| Formula | System | Functional | Remark | 1 − p, with p the Fuchs specularity parameter (0 for specular reflection) | (ρ − ρ_bulk)·d per surface of a thick film [μΩ cm nm] | 1 - p, unrelaxed (0 for a specular surface) | Thickness-normalized surface resistivity contribution, Δρ·t per surface, thick film, hypothetical perfectly diffuse surface [μΩ cm nm] |
|---|---|---|---|---|---|---|---|
| bare, flat fcc Cu(111) surface | primitive in-plane cell | PBEsol + Boltzmann transport | the same calculation in r2SCAN missed its lab check | 0.199 | 2.30 | 0.199 | 11.55 |